Simulation summary

| crystal | symmetry | case | method | computed band gap E<sub>g</sub> [eV] |
|---|---|---|---|---|
| orthorhombic HfTi<sub>2</sub>Fe | Immm | - | hybrid DFT (HSE06) | 0.00 |
| monoclinic Cd<sub>2</sub>Sn<sub>3</sub>O<sub>8</sub> | C2/m | pressurized to 1.5 GPa | hybrid DFT (HSE06) | 2.99 |
| monoclinic K<sub>2</sub>AuLiS<sub>2</sub> | C2/m | - | hybrid DFT (HSE06) | 2.96 |
| NaCdPO4 | I-4 | +3% biaxial strain in the (100) plane, other dimensions held | rVV10 | 2.73 |